Computed values

Ba-substituted polar orthorhombic HfO₂ with Ba on 3.12% of cation sites and 1.56% of the O sites vacant to compensate it, in-plane cell vectors of the polar phase's (111) plane scaled by +3% biaxial strain, own orientation of lowest energy, one special quasi-random Hf₃₁BaO₆₃ cell
functional: r²SCAN+rVV10
remark: not checked against measurements
short lattice constant of the pseudocubic cell: 5.085 Å
intermediate pseudocubic lattice constant: 5.118 Å
longest pseudocubic lattice parameter: 5.328 Å

NiSi (nickel monosilicide) in Pnma, 0.2 at.% Si-rich
functional: r²SCAN + dilute-defect thermodynamics
remark: this method missed its lab check on diffusion in compounds
effective activation energy for Si vacancy-mediated diffusion along the a axis at 300 °C (formation + migration): 4.13 eV
Q_eff for a-axis diffusion via divacancies at 300 °C, E_f + Em: 3.34 eV
effective activation energy for Ni interstitial-mediated diffusion along the a axis at 300 °C (formation + migration): 4.60 eV
effective activation energy for Si interstitial-mediated diffusion along the a axis at 300 °C (formation + migration): 3.38 eV

amorphous In-Ga-Zn oxide (In:Ga:Zn = 1:3:2), Zn atom (neighbours O at 1.90, 1.99, 2.03 and 2.09 Å; nearest metal Ga at 3.03 Å; 4.69 Å from the defect) at an O vacancy holding one H (charge 0; as H on metal; the missing O was bonded to 1 In, 1 Ga and 1 Zn; nearest metals Zn at 1.9 Å, In at 2.2 Å, Ga at 2.9 Å, Zn at 3.3 Å and Zn at 3.7 Å)
functional: r²SCAN
remark: not checked against measurements; a learned potential made the glass; the isotropic part lacks core polarization; this form is never the stable one in HSE06
⁶⁷Zn isotropic hyperfine parameter A_iso: 14.4 MHz
⁶⁷Zn hyperfine tensor eigenvalue closest to zero: 13.4 MHz
⁶⁷Zn hyperfine tensor eigenvalue of second-largest magnitude: 13.8 MHz
⁶⁷Zn hyperfine tensor eigenvalue of greatest magnitude: 15.9 MHz

a-GaZnO (Ga:Zn = 2:1), Ga atom (neighbours O at 1.83, 1.84, 1.84 and 1.88 Å; nearest metal Ga at 3.17 Å), non-defective cell, melt-quench realization 2
functional: LAK ΔSCF on r²SCAN geometries
remark: not checked against measurements; a learned potential made the glass
XPS chemical shift ΔEb of the Ga 2p level relative to its mean in the defect-free film: 0.26 eV

bare (110)-oriented molybdenum surface, ordered monolayer of the phosphonic acid C12H27O3P (R-PO(OH)2 → RPO3H* + ½ H2, R = dodecyl), molecules packed at 4.09 per nm², 2 to a cell
functional: r²SCAN+rVV10 on rev-vdW-DF2 geometries
remark: this kind of calculation missed its lab check; such changes were mostly too negative
work function difference (coated minus uncoated): -2.61 eV

gas-phase reaction SiH3N(C(CH3)(NCH3))(CH3) → HMe-amd + SiH2, HMe-amd: N,N'-dimethylacetamidine
functional: ωB97M(2)//PBE0-D3(BJ)
remark: not checked against measurements
heat of reaction, ΔH, at 298 K: 275.7 kJ mol⁻¹

t-phase (P42/nmc) HfO₂ with an uncompensated O-vacancy concentration of 3.12% of O sites, coherent with the polar phase's (001) plane at 0% biaxial strain, in its own energetically preferred orientation, Hf₃₂O₆₂ simulation cell
functional: r²SCAN+rVV10
remark: not checked against measurements
short lattice constant of the pseudocubic cell: 5.015 Å
intermediate pseudocubic lattice constant: 5.037 Å
longest pseudocubic lattice parameter: 5.230 Å

gas-phase dissociative ionization e⁻ + GeH2(py) → GeH2 + pyridine⁺ + 2 e⁻, py: pyridine
functional: PBE0-D3(BJ)//ωB97X-D3(BJ)
remark: not checked against measurements
thermodynamic threshold energy at 0 K: 10.06 eV